Calculated properties

formula, symmetry, system, functional, remark, result
chalcopyrite CdSiAs2, I-42d, "gap: HSE06, wavelength: 365, pitch: 164, height: 292", an index that was given by hand, with an index that was given by hand, zone efficiency of a planar lens at 365 nm 18.6 %; 365 nm refractive index (RI) of the film 1.80; film k at 365 nm 3.62
tetragonal YCu2Si2, I4/mmm, -, "Meep, on r2SCAN", -, polarization extinction ratio (PER) of the wire grid at 365 nm 28.2 dB; WGP transmittance at 365 nm 65 %
monoclinic Sr4In2O7, P21/c, -, "MPB, on r2SCAN with the gap of HSE06", -, lower wavelength bound of a waveguide's anomalous-dispersion regime 764 nm
trigonal GeSiTe3, P-31m, -, r2SCAN+D4, -, ΔHf -0.06 eV per atom
tetragonal LaIr2Ge2, P4/nmm, -, DFT-r2SCAN, -, ΔHf -0.87 eV per atom
rhombohedral Sc4GeS3, R-3m, -, DFT-r2SCAN, -, magnetic moment per atom 0.00 μB per atom
YNi4In6, I-42m, -, DFT-r2SCAN, -, compression modulus 98 GPa
Ni2GeO4, Fd-3m, "gap: HSE06, wavelength: 205, period: 100, width: 30, height: 150", "Meep, on r2SCAN+U with the gap of HSE06", -, wire grid polariser extinction ratio (ER) at 205 nm 25.9 dB; TM transmittance of the wire grid at 205 nm 37 %
trigonal RbK2TbV2O8, P-3m1, -, DFT-HSE06, 4f levels left out, theoretical energy gap 4.97 eV
orthorhombic Mg2TeO5, Cmcm, element: O, harmonic phonons in HSE06 (as a correction to r2SCAN's), -, HSE06-calculated single-axis √⟨u²⟩ of O at T = 0 K 0.0571 angstrom; HSE06-calculated single-axis √⟨u²⟩ of O at T = 298 K 0.088 angstrom
tetragonal CaMnPF, P4/nmm, -, DFT-r2SCAN, -, atomic volume 16.3 A^3/atom
tetragonal PbTiO3, P4mm, (001) surface, DFT-PBEsol, perhaps lowered by a distortion, γ_surf 2.37 J m-2
tetragonal Zr4NiCu, I422, "(103) slab, ISPIN = 1", DFT-r2SCAN, -, E_vac − EF 3.74 eV
Al2Ti5N3, R-3m, -, DFT-r2SCAN, -, density 4.52 g/cm^3; ΔE vs. competing phases 9 meV per atom; E_coh 5.91 eV per atom; N(EF) 0.53 per eV per atom
cubic ordered Zr0.5Ti0.5Zn, Fm-3m, -, DFT-r2SCAN, -, atomic volume 16.8 A^3/atom
tetragonal Mg2PdIn2, I4/mmm, -, "r2SCAN, for the best-conducting or the mean polarisation", -, lowest plasmon energy ħω_p (highest-conductivity or averaged polarization) 11.22 eV